Calculated properties

crystal & symmetry & system & method & remark & result \\
\hline
ScInPbCl6 & P312 & - & r2SCAN0 & - & computed E$_g$^dir 5.392 eV \\
KNp2Te6 & Immm & - & WC & doubtful: the k-mesh, or the interpolation on it, may be too coarse & highest spin moment of any atom 3.329 μ_B \\
LaRhPdSbAs & P4/nmm & -4.5% biaxial strain in the (001) plane & r2SCAN+rVV10 & doubtful & DOS within ~0.2 eV of E$_F$ 0.407 states/eV per atom \\
WMo2ReS8 & - & sheet & DFT-PBEsol & - & DOS within ~0.2 eV of E$_F$ 0.592 states/eV per atom \\